Calculated properties

| Crystal | Case | Functional | Remark | Stable charge from the valence band maximum to the conduction band minimum of In0.5Ga0.5As [e] |
|---|---|---|---|---|
| interstitial H near the interface of Al2O3 on cation-terminated In0.5Ga0.5As(001) | 4.3 Å into the In0.5Ga0.5As from interface 1, the upper cation-terminated (001) face of In0.5Ga0.5As against Al2O3, bonded to 1 As at charge +1, bonded to 1 Ga at charge -1 | HISS | one site in one model; shallow levels aren't counted; its depth differs with its charge | 1 |